Computed values

MS0 gives a V_W[0] center (site 2 of 2) in Ir₅W₄Ta [P4/mmm] (periodic cell with 40 atoms) an average DOS within approximately ±0.4 eV of the Fermi level of 0.592 states/eV per atom. r2SCAN predicts that a VNb₂Se₄(010) slab [C2/m] (d_slab = 8.6 Å) (remark: not the ground state) has an average DOS within approximately ±0.2 eV of the Fermi level of 0.322 states/eV per atom, a spin polarization P close to the Fermi level of 65.49 % and a highest spin magnetic moment among all atomic sites of 2.477 μB. rev-vdW-DF2 predicts that GaAl₄InTe₃Se₃ [Cm] has a V/N of 29 Å³/atom. MS0 predicts that a Co_Pt center in Pt₂ScLa₂ [P4/mbm] (1 of 12 replaced) has an average DOS within approximately ±0.4 eV of the Fermi level of 0.947 states/eV per atom.